Within mBJ, ZnAs$_2$ (space group Pna2$_1$, #33) is found to have an onset of strong absorption (10 per μm) of 2.144 eV, a reflectance at 589 nm of 35.92 %, a refractive index at 589 nm of 3.947, an extinction coefficient at 589 nm of 0.408, a refractive index at 193 nm of 1.717 and an extinction coefficient at 193 nm of 2.509.